formula	space group	system	method	remark	result	observed
TiTaSi₄	F222	neutral antisite Ta on the Ti sublattice, supercell size: 36 atoms	PBE	-	density of states within about 0.4 eV of the Fermi energy 0.296 states/eV per atom	-
D03 Mg₃La	-	-	r²SCAN	-	density of states within about 0.4 eV of the Fermi energy 0.437 states/eV per atom; G_Hill 28.74 GPa; aggregate Young's modulus Y (VRH) 69.14 GPa; C11 63.78 GPa; C12 26.34 GPa; C44 38.30 GPa	-
Nb₅Se₄	I4/m	neutral interstitial Nb, supercell size: 27 atoms	GFN1-xTB (tight binding)	-	density of states within about 0.4 eV of the Fermi energy 1.624 states/eV per atom	-
Sr₂MgReO₆	Fm3̄m	S atom occupying an O lattice site, site fraction 1/24	PBE	-	density of states within about 0.4 eV of the Fermi energy 0.302 states/eV per atom; DOS spin polarization near E_F 59.45 %; total spin magnetic moment of the cell 3.907 μ_B; largest on-site spin moment 0.504 μ_B	-
zeta′-Au₅Sn	-	Pb atom occupying a Sn lattice site, site fraction 1/4	PBEsol	doubtful	density of states within about 0.4 eV of the Fermi energy 0.255 states/eV per atom	-
Ti₂HfCN₂	P3m1	-	LDA	-	density of states within about 0.4 eV of the Fermi energy 0.346 states/eV per atom	-
BeGeAsP	Pm	-	PBE	-	density of states within about 0.4 eV of the Fermi energy 0.065 states/eV per atom; BeGeAs₂–BeGeP₂ mixing energy (R3m endmembers as reference) 8.191 meV/atom	-
AcN	P63mc	Si substituting for N, 5.56% Si	r²SCAN	doubtful: a missing or small moment may come from starting with too little spin, or none	density of states within about 0.4 eV of the Fermi energy 0.310 states/eV per atom	-
ordered Hf₀.₇₅Ti₀.₂₅N	I4/mmm	-	PBE	-	density of states within about 0.4 eV of the Fermi energy 0.374 states/eV per atom	-
Ti₄Ni₄Si₃Ge	Pm	-	RPBE	-	density of states within about 0.4 eV of the Fermi energy 0.558 states/eV per atom	-
MnFePdSi	F4̄3m	-	PBE	-	density of states within about 0.4 eV of the Fermi energy 0.470 states/eV per atom; DOS spin polarization near E_F 44.97 %; largest on-site spin moment 3.148 μ_B	-
WSiC₂	P6₃mc	neutral C vacancy (next to 3 Si and 1 W), supercell size: 32 atoms	PBE	-	density of states within about 0.4 eV of the Fermi energy 0.415 states/eV per atom	-
Si2CGe	P3m1	P substituting for Ge, 1 in 9	LAK	-	density of states within about 0.4 eV of the Fermi energy 0.172 states/eV per atom	-
SrCu4As2	R-3m	K substituting for Sr, 1 in 4	r²SCAN	-	density of states within about 0.4 eV of the Fermi energy 0.202 states/eV per atom	-
TaWS2Se2	P3m1	Sb substituting for Se (next to 3 Ta), 12.5% Sb	PW91	-	density of states within about 0.4 eV of the Fermi energy 0.306 states/eV per atom	-
LaBi₂Pb	P4/mmm	-	r2SCAN+SOC	-	density of states within about 0.4 eV of the Fermi energy 0.593 states/eV per atom	-
CoPd	R3̄m	-	PBEsol	-	density of states within about 0.4 eV of the Fermi energy 1.188 states/eV per atom; DOS spin polarization near E_F -69.46 %; largest on-site spin moment 1.868 μ_B	CoPd (phase not stated): ordered moment = 1.97 μB (for Co, neutron diffraction)
MgTiB4	P6/mmm	C substituting for B, 6.25% C	PBE	-	density of states within about 0.4 eV of the Fermi energy 0.186 states/eV per atom	-
Nb4TaVC2N4	Cm	-	revTPSS	-	density of states within about 0.4 eV of the Fermi energy 0.482 states/eV per atom	-
hcp osmium	-	-	PBEsol	-	density of states within about 0.4 eV of the Fermi energy 0.605 states/eV per atom; direction-averaged ω_p 8.556 eV; bare in-plane plasma frequency ω_p,ab 8.056 eV; ω_p ∥ c 9.478 eV; ρ × λ (directional average) 5.510 10⁻¹⁶ Ω m²; product of resistivity and electron mean free path in the ab plane 6.395 10⁻¹⁶ Ω m²	-
ordered Hf₀.₇₅Zr₀.₂₅N	Imm2	Pb atom occupying a Hf lattice site (site 1 of 2), 16.7% Pb doping	PBE	-	density of states within about 0.4 eV of the Fermi energy 0.286 states/eV per atom	-
ZrSeTe	-	Bi substituting for Te in a sheet, under -2% of biaxial strain in its plane, 25% Bi	PBEsol	-	density of states within about 0.4 eV of the Fermi energy 0.375 states/eV per atom	-
HfW₃O₈	C2/m	-	optB88-vdW	-	density of states within about 0.4 eV of the Fermi energy 0.446 states/eV per atom	-
RhCo2Ni2	Immm	-	r2SCAN+rVV10	-	density of states within about 0.4 eV of the Fermi energy 0.981 states/eV per atom; DOS spin polarization near E_F -63.88 %; largest on-site spin moment 1.942 μ_B	-
C15 ZrMo2	Fd-3m	neutral Mo-on-Zr antisite, 24-atom cell	vdW-DF-cx	-	density of states within about 0.4 eV of the Fermi energy 0.726 states/eV per atom	-
1T-TiTe2	P-3m1	neutral Te vacancy, 27-atom cell	r2SCAN+D3(BJ)	-	density of states within about 0.4 eV of the Fermi energy 0.580 states/eV per atom	-
Ti₃Se₄	P6₃/m	neutral Se vacancy (4-fold site), supercell size: 28 atoms	r²SCAN	-	density of states within about 0.4 eV of the Fermi energy 0.631 states/eV per atom	-
TiNiCuZn	P4mm	-	PBE	-	density of states within about 0.4 eV of the Fermi energy 0.750 states/eV per atom	-
Cd2SSe	P4/mmm	-	MS2	doubtful	density of states within about 0.4 eV of the Fermi energy 0.064 states/eV per atom	-
SrAl4	I4/mmm	In substituting for Al (4-fold site), 1 in 20	WC	-	density of states within about 0.4 eV of the Fermi energy 0.289 states/eV per atom	-
ordered ZrSi₀.₅Ge₀.₅	P2₁/m	Nb atom occupying a Zr lattice site (next to 3 Ge and 4 Si), 6.25% Nb doping	BLYP	-	density of states within about 0.4 eV of the Fermi energy 0.341 states/eV per atom	-
Ni₂Cu₃Ag	Amm2	-	PBEsol	doubtful	density of states within about 0.4 eV of the Fermi energy 0.747 states/eV per atom	-